DFT results

According to r2SCAN, Cd5Mn2Fe8Ga6S28 (space group #1) has a modulus of elasticity in shear of 20 GPa and an E of 51 GPa.
According to r²SCAN+rVV10, Cu2SnPS4F (space group #14) has a computed energy band gap of 1.3 eV.
At the r2SCAN level, Mg5(BO3)3F (space group #62) shows a modulus of elasticity in shear of 84 GPa and an E of 209 GPa.
According to r²SCAN+rVV10, AgGa4P3Se2 (space group #36) has an E_f of -0.5 eV per atom.
According to r2SCAN, MgPd6Ga8 (space group #148) has a density of 8.27 g/cm3, an energy relative to competing phases of 3 meV/atom, an atomization energy per atom of 3.84 eV per atom and a N(EF) of 0.24 per eV per atom.
According to HSE06, Sr4PbTe5 (space group I4/m) has a computed Eg^dir of 2.44 eV.
According to r2SCAN, TaMoFe4 (space group #216) has an E_f of 0.0 eV per atom.
According to r2SCAN, CsMn8GaGeSe4 (space group #123) has a net magnetization of 0.0 μB per atom.